When GeSbTe3 (P21/m, no. 11) (under 2 GPa pressure) is calculated with rVV10 (remark: doubtful), the electronic DOS in a window of about ±0.2 eV centered on the Fermi energy is 0.608 states/eV per atom. When BaRuAsO6 (P312, no. 149) is calculated with HSE06 hybrid DFT (remark: not the ground state), the total magnetic moment per atom is 0.3 μ_B/atom. We ran HSE06 hybrid DFT on ZnIn2GeO6 (R3, no. 146) and found that its calculated direct band gap is 3.356 eV. When MgCd2WO6 (R3, no. 146) (under 7.5 GPa pressure) is calculated with r²SCAN+D3(BJ)-ATM, the calculated band-gap energy is 3.1 eV. When Rb2LiGaF6 (Fm-3m, no. 225) is calculated with r2SCAN meta-GGA, the calculated band-gap energy is 7.4 eV. We ran DFT (PBEsol) on ZrRu2Si (Fm-3m, no. 225) (under 3 GPa pressure) and found that its volume is 14 A^3/atom. When ordered Mg0.6Zn0.4Se0.2Te0.8 (R3m, no. 160) is calculated with PET-OMAD-S (machine-learned potential), the elastic modulus C44 is 12.37 GPa, the Hill-averaged Poisson ratio is 0.337, the aggregate compressional wave velocity VP is 3.691 km s⁻¹, the polycrystalline shear wave velocity is 1.830 km s⁻¹ and the θD^el is 197.2 K. When La2MgZnN (P4/mmm) is calculated with DFT-LDA (remark: without LO-TO splitting), the maximum zone-center phonon frequency (no LO-TO splitting) is 565 cm⁻¹.